Simulation summary

| formula | symmetry | functional | E<sub>form</sub> [eV/atom] |
|---|---|---|---|
| tetragonal intermetallic LuCeSn<sub>6</sub> | P4/mmm, no. 123 | DFT-PBE | -0.43 |